According to LDA, AlPSnS (#156) has an E$_{f}$ of -0.41 eV per atom.

According to LDA, Hg$_{4}$S$_{3}$Te (#31) (remark: doubtful: it includes the strain energy of another functional's geometry) has an E$_{f}$ of -0.23 eV per atom.